According to HSE06, a freestanding sheet of ordered Mg0.5Cd0.5I2 has a computed maximum gap around the Fermi energy of 3.392 eV and a computed electronic gap between occupied and empty levels of 3.392 eV.
According to SCAN, Al2CS in No. 160 has a computed maximum gap around the Fermi energy of 1.158 eV and a computed electronic gap between occupied and empty levels of 1.158 eV.